DFT results

We ran transition-state theory on optB88-vdW//r2SCAN+rVV10 on tricarbonyl(trimethylenemethane)ruthenium adsorbed on amorphous Al2O3 with 7.2 OH/nm² (simulation cell cross-section 1.11 nm²) (remark: not checked against measurements; one patch of a glass that a learned potential made; the slab has a lower form) and found that its Arrhenius activation energy of molecular desorption at 250 °C is 0.79 eV, its log10 of the rate coefficient for molecular desorption in s⁻¹ at 150 °C is 8.0, its log10 of the rate coefficient for molecular desorption in s⁻¹ at 250 °C is 9.8, its log10 of the rate coefficient for molecular desorption in s⁻¹ at 350 °C is 11.0 and its log10 of the rate coefficient for molecular desorption in s⁻¹ at 450 °C is 11.9.